DFT results

| formula | symmetry | case | theory | remark | result | lab value |
|---|---|---|---|---|---|---|
| Mn4CuAl4Ge | P4/m | - | r²SCAN | - | E_form -0.24 eV per atom | - |
| V₃O₇ (trivanadium heptaoxide) | #15 | (11-1) facet | r²SCAN | - | surface energy σ 0.41 J/m^2 | - |
| Ga1 Mo1 Sb1 Se5 | #1 | - | r²SCAN+rVV10 | - | cell volume per atom 24.6 Å3/atom | - |
| O8 Ti3 Zn2 | #64 | - | r²SCAN | - | bulk modulus K 138 GPa | - |
| Au1 Cu2 V1 | #57 | - | r²SCAN | - | largest atomic magnetic moment 1.59 Bohr magnetons; saturation magnetisation μ_0M_s 0.00 T; magnitude of the spin polarisation P at the Fermi energy 0.00 % | - |
| GeTcO4 | P21/c | - | r²SCAN | - | E_form -1.73 eV per atom | - |
| Co2 Fe4 O9 | #165 | - | r²SCAN | - | E_form -1.52 eV per atom | - |
| B4 Ce1 Co1 | #65 | - | r²SCAN | - | calculated VBM–CBM gap 0.00 eV | - |
| Al2 Mn6 Mo1 Ti3 | #156 | - | r²SCAN | - | cell volume per atom 14.2 Å3/atom | - |
| Mg1 Ru5 | #57 | spin-restricted | r²SCAN | - | crystallographic density Dx 9.77 g/cm³; E_coh per atom 5.44 eV per atom; DOS(EF) 0.778 per eV per atom | - |
| perovskite BaZrS3 | Pnma | - | r²SCAN+rVV10 | - | cell volume per atom 24.9 Å3/atom | - |
| NbMoSn2 | Pmm2 | - | r²SCAN | - | crystallographic density Dx 8.47 g/cm³; decomposition energy (negative if stable) 111 meV atom⁻¹; E_coh per atom 4.63 eV per atom; DOS(EF) 0.50 per eV per atom | - |
| Cu2 Ho1 O4 | #15 | - | r²SCAN | 4f levels left out | calculated VBM–CBM gap 0.38 eV | - |
| Fe1 Mg1 Ni1 O6 Ru1 | #146 | - | r²SCAN | - | crystallographic density Dx 5.50 g/cm³; decomposition energy (negative if stable) 29 meV atom⁻¹ | - |
| N3 Ni1 Ti2 | #12 | - | r²SCAN | - | crystallographic density Dx 5.07 g/cm³; decomposition energy (negative if stable) 106 meV atom⁻¹; E_coh per atom 5.95 eV per atom | - |
| Ir1 N2 O7 | #1 | - | r²SCAN+rVV10 | - | crystallographic density Dx 4.27 g/cm³; decomposition energy (negative if stable) 31 meV atom⁻¹; E_coh per atom 4.12 eV per atom; DOS(EF) 0.16 per eV per atom | - |
| Ca1 Cu2 O3 | #59 | - | r²SCAN+U | - | net magnetic moment μ 0.00 μ_B/atom | - |
| Li1 P1 Sr1 | #62 | - | DD-RSH-CAM with spin-orbit coupling | - | calculated DD-RSH-CAM direct–fundamental gap difference Eg,dir − Eg 0.00 eV | - |
| Fe7 Ge1(011) slab | #12 | - | r²SCAN+rVV10 | - | workfunction 4.77 eV | - |
| VPd2 | Immm | double counting: fixed, kelvin: 600 | PBEsol+DMFT at 600 K with a fixed double counting | - | magnetic-ion PDOS normalized to the total DOS at the poorer DMFT gap edge (0 when the gap is absent or determined by a wide band) 0.00 % | - |
| O2 Pb1 Zr3 | #71 | - | r²SCAN+rVV10 | - | E_form -1.89 eV per atom | - |
| Ni1 Pd8 Sr3(10-14) slab | #160 | - | PBEsol | - | surface energy σ 1.28 J/m^2 | - |
| ferroelastic trilead bis(orthophosphate) | - | - | r²SCANh | - | calculated Eg^dir 5.01 eV; crystallographic density Dx 7.26 g/cm³; decomposition energy (negative if stable) -15 meV atom⁻¹ | density = 7.38 g/cm³ (low-temperature monoclinic, single crystal, directly measured density) |
| Ca3P2 | R-3c | - | r²SCAN | - | crystallographic density Dx 2.09 g/cm³; decomposition energy (negative if stable) 35 meV atom⁻¹; E_coh per atom 3.90 eV per atom | Ca3P2 (tetragonal): density = 2.51 g/cm³ (288 K) |
| Fe8 Nb1 Zr3 | #115 | - | r²SCAN+rVV10 | - | E_form -0.15 eV per atom | - |
| Fe2 O15 Ti6 | #25 | - | r²SCAN+U | - | largest atomic magnetic moment 3.99 Bohr magnetons; saturation magnetisation μ_0M_s 0.00 T; magnetic energy difference ΔE = E_other − EFM (lowest-energy other order) -164.3 meV per magnetic atom | - |
| Co2 Cu8 K3 S8 | #139 | - | r²SCAN | the magnetic order is undecided | net magnetic moment μ 0.24 μ_B/atom | - |
| Ga1 Si2 V1 | #5 | - | r²SCAN | - | E_form -0.30 eV per atom | - |
| Nb3 U1 | #166 | - | r²SCAN | the magnetic order is undecided | largest atomic magnetic moment 1.34 Bohr magnetons; saturation magnetisation μ_0M_s 0.06 T; magnitude of the spin polarisation P at the Fermi energy 1 %; magnetic energy difference ΔE = E_other − EFM (lowest-energy other order) 0.0 meV per magnetic atom | - |
| Co3 Cu3 O8 | #12 | - | r²SCAN+U | - | bulk modulus K 203 GPa | - |
| Cr1 In1 O3 | #161 | - | r²SCAN+U | - | E_form -2.11 eV per atom | - |
| As1 Rb3 S3 Te1 | #62 | - | HSE06 | - | E_form -0.91 eV per atom | - |